{"formula": "V3TaTe8", "sg": "P-6m2", "case": "neutral interstitial vanadium, 36 atoms/cell", "xc": "rVV10", "remark": "doubtful", "spin polarization ratio near the Fermi energy [%]": 3.34, "total spin magnetic moment of the cell [μB]": 5.435}
{"formula": "NpAsS (100) surface", "sg": "P4/nmm", "case": "7.6 Å thick", "xc": "LDA", "spin polarization ratio near the Fermi energy [%]": 83.93, "maximum site-projected spin moment [μB]": 3.284}
{"formula": "Sn3CoIr2Sc3", "sg": "P-62m", "case": "neutral antisite Sn on the Ir sublattice, 27 atoms/cell", "xc": "r2SCAN", "spin polarization ratio near the Fermi energy [%]": 0.09, "total spin magnetic moment of the cell [μB]": 0.975, "maximum site-projected spin moment [μB]": 0.888}
{"formula": "Sn2VMoS8", "sg": "P3m1", "case": "Br incorporated on the S sublattice (site 2 of 8), 1 of 32 replaced", "xc": "mBEEF", "remark": "doubtful: the average over energy may be far from the value at the Fermi level itself, and can even change the other way", "spin polarization ratio near the Fermi energy [%]": 34.66}
{"formula": "CoFe7 (100) surface", "sg": "I4/mmm", "case": "9.9 Å thick", "xc": "r2SCAN", "remark": "doubtful", "spin polarization ratio near the Fermi energy [%]": -55.96}
{"formula": "PbAgSm", "sg": "P63mc", "xc": "PBEsol", "spin polarization ratio near the Fermi energy [%]": 85.20, "maximum site-projected spin moment [μB]": 5.630}
{"formula": "NiPt2CoFe2 (110) surface", "sg": "P4mm", "case": "5.6 Å thick", "xc": "r2SCAN", "remark": "doubtful", "spin polarization ratio near the Fermi energy [%]": -71.86}
{"formula": "Co6Ta2B", "sg": "Fm-3m", "xc": "TM", "remark": "doubtful: the average over energy may be far from the value at the Fermi level itself, and can even change the other way", "spin polarization ratio near the Fermi energy [%]": -23.73}